Calculated properties

Sc2CuAl3(02-21) surface (R-3m) / r2SCAN / γ_surf: 1.5 J/m2
Na3SeF (P4/mbm) / the study of doping limits (r2SCAN, against HSE06's band edges) / EF − EV at the p-type doping limit: -0.09 eV / n-type doping limit below the CBM: 0.12 eV / larger of the doping-limit offsets EC − E_lim(n) and E_lim(p) − EV: 0.12 eV
La6Ni2Bi (Immm) / r2SCAN / formation enthalpy: -0.4 eV per atom
lithium niobite (LiNbO2) / r2SCAN / modulus of rigidity (G): 111 GPa / elastic modulus (E): 272 GPa
Bi2O3 (P2/c), orbitals: Bi O / r2SCAN+D4 / exfoliation energy per unit area: 27.2 meV Å⁻² / monolayer VBM Bi(s) fraction: 9 % / Bi p-orbital character of the VBM in the freestanding monolayer: 18 % / monolayer VBM O(s) fraction: 1 % / O p-orbital character of the VBM in the freestanding monolayer: 71 % / proportion of bismuth s states at the bottom of the conduction band of a free-standing single layer: 10 %
Y16InSi11 (P-4) / r2SCAN / modulus of rigidity (G): 43 GPa / elastic modulus (E): 107 GPa
Sc3Te3Se (I4132) / r2SCAN+rVV10 / γ (most stable face and termination): 0.53 J/m2 / Φ (lowest-energy face, lowest-energy termination): 4.09 eV
KBa3MgTa3N8(011) surface (P2_1/c) / r2SCAN / γ_surf: 1.2 J/m2
TcSi2CN3 (Pnma) / r2SCAN / calculated direct band gap: 1.23 eV
PdGa5Al3O14 (P1) / r2SCAN / cell volume per atom: 9 Å^3/atom
CsHf2N3 (P-3m1) / r2SCAN / incompressibility: 140 GPa
Mg3ZnO4 (I4/mmm) / HSE06 / frequency of the most intense IR-active phonon with the HSE06 hybrid functional: 371 1/cm / maximum IR mode intensity calculated with HSE06: 2895 km/mol per formula unit / total IR intensity per unit volume (HSE06): 65.47 km/mol per Å³ / strongest IR line intensity normalized to the sum of all IR intensities, calculated with HSE06: 59 % / highest zone-centre vibrational wavenumber from HSE06, excluding the LO shift: 538 1/cm
Ta3VSb12O32 (P1) / r2SCAN / cell volume per atom: 13 Å^3/atom
Sc6Ta3C6S2Br (P-3m1) / PBEsol / incompressibility: 169 GPa
Mg2In2Se5 (R3m) / r2SCAN+U+rVV10 / ρ_calc: 4.65 g/cm3 / decomposition energy ΔEd (compound minus competing phases): 39 meV atom⁻¹
Cu3Nb7O19 (P63/m), (10-12) surface / r2SCAN (remark: perhaps lowered by a distortion) / γ_surf: 1.1 J/m2